Calculated properties

Calculations on the band of the rock of NH2 bonded to N and Ru (mixed with the twist of NH2 bonded to N and Ru; one mode per cell) at the reacting site after the step O-Ru(EtCp)* + N2H4 → O-Ru(NHNH2)* + EtCpH (earlier: Ru(EtCp)(dmpd) binds at O-H and loses dmpd as Hdmpd; dmpd = 2,4-dimethylpentadienyl) on low-cristobalite SiO2(101) (single-silanol coverage: 4.9 nm⁻²) (lateral cell size 1.6 nm²) with PBEsol (remark: not checked against measurements; the product may have lower forms; less sure, as it couples to atoms that were held) yield an out-of-plane IR intensity per cell of 0.7 km/mol.